Simulation summary

When CoSi₂ (No. 225) (stoichiometric compound) is calculated with RPBE + transition-state theory with r2SCAN vibrations (remark: the same calculation in r2SCAN missed its lab check on diffusion in compounds; the vibrations may not be converged with the k-points; a lower path may exist), the log10 of the mass-transport (non-tracer) diffusion coefficient of Co in cm²/s at 100 °C is -42.2, the log10 of the mass-transport (non-tracer) diffusion coefficient of Co in cm²/s at 300 °C is -28.5 and the log10 of the mass-transport (non-tracer) diffusion coefficient of Co in cm²/s at 400 °C is -24.6.